{"formula": "Sc15Ru20In4Ga", "sg": "I4/m", "case": "(110) surface plane", "xc": "DFT (r2SCAN)", "surface energy per unit area [J/m^2]": 1.9}
{"formula": "NaAuS", "sg": "Ccc2", "xc": "DFT (PBEsol)", "formation energy from the elements [eV atom⁻¹]": -0.6}
{"formula": "LaCo2Ga", "sg": "Pmma", "xc": "DFT (r2SCAN)", "remark": "the magnetic order is undecided", "largest atomic magnetic moment [μ_B]": 1.77, "magnetisation μ_0M [T]": 0.00, "magnitude of the spin polarisation P at the Fermi energy [%]": 0.00, "E(lowest non-FM order) − E(FM) [meV per magnetic atom]": -1}
{"formula": "MgZn3Be4Te8", "sg": "P-4", "xc": "Meep, on r2SCAN with the gap of HSE06", "metalens zone efficiency at 633 nm [%]": 75}
{"formula": "TlBi", "sg": "Pm-3m", "xc": "DFT (r2SCAN)", "volume per atom [A^3/atom]": 31}
{"formula": "Sr3WO6", "sg": "P2_1/c", "xc": "r2SCAN+U", "volume per atom [A^3/atom]": 15}
{"formula": "NiAl3", "sg": "Pnma", "xc": "DFT (r2SCAN)", "volume per atom [A^3/atom]": 14}
{"formula": "Ag2HgSnTe2Se2", "sg": "C2", "xc": "r2SCAN+rVV10", "bulk modulus [GPa]": 36}